ruthenium metal (Ru) (space group P63/mmc), brittle cleavage along a (0001) sheet of Al solutes occupying Ru lattice sites, 5.26 Al atoms/nm² (1 per 3 primitive surface cells), charge-neutral supercell, cleaved between atomic layers 2.13 Å apart; r²SCAN (remark: this method missed its lab check); change in the relaxed work of separation per Al atom (its segregation energy from the crystal to the new surface, negative if it embrittles) -1.05 eV; relative change in the relaxed work of separation (from the pure crystal's) -15.5 %